Calculations on the reaction O-Hf(NEtMe)3* + AcOH → O-Hf(NEtMe)2(OAc)* + HNEtMe (co-reactant's ligand exchange; following O-H* + Hf(NEtMe)4 → O-Hf(NEtMe)3* + HNEtMe; the grafted Hf is bonded to one O and one OH of the surface) on α-cristobalite SiO2(101) terminated by 4.9 non-geminal single silanol groups per nm² (A = 1.63 nm² per surface cell) with RPBE//r²SCAN+rVV10 (remark: not checked against measurements; includes a rearrangement after desorption; other bonds change too) yield a desorption energy of the volatile product of -1.13 eV.